{"formula": "MnGe2Cl6", "sg": "C2/m", "case": "neutral H interstitial, calculated in a cell of 27 atoms", "xc": "rev-vdW-DF2", "net μ_spin per cell [Bohr magnetons]": 14, "highest spin moment of any atom [Bohr magnetons]": 4.393}
{"formula": "Sc6AsS5(010) surface", "sg": "C2/m", "case": "16.5 Å thick film", "xc": "r2SCAN+rVV10", "remark": "doubtful: it includes the strain energy of another functional's geometry", "E_surf [J m-2]": 1.30}
{"formula": "CaYPd4Al2", "sg": "P-6m2", "case": "La substituting for Y, 1 in every 4 substituted", "xc": "OFR2", "electronic DOS in a window of about ±0.4 eV centered on the Fermi energy [states/eV per atom]": 0.499}
{"formula": "Pt3Ag3Te8", "sg": "R-3m", "case": "neutral Te-on-Ag antisite (6-fold site), calculated in a cell of 28 atoms", "xc": "DFT-PBEsol", "electronic DOS in a window of about ±0.4 eV centered on the Fermi energy [states/eV per atom]": 0.462}